OH-terminated α-cristobalite SiO2(101) with 4.9 single Si-OH groups per nm², band of the Si-O stretch of OH bonded to Si (mixed with the bend of OH bonded to Si; motion of the slab's own bonds; the higher in wavenumber of 2 such; 4 modes per cell) at the reacting site after the step O-H* + Si(nPr)(OMe)3 → O-Si(nPr)(OMe)2* + MeOH, 1.6 nm² cell
functional: PBEsol
remark: not checked against measurements; the product may have lower forms
IR intensity per cell with the field normal to the surface: 150 km/mol